## Ag16Cd7PdGe8S32 (P1)
HSEsol results
net magnetization: 0.00 Bohr magnetons per atom

## IrSbS (Pca21)
r2SCAN+rVV10 results
net magnetization: 0.00 Bohr magnetons per atom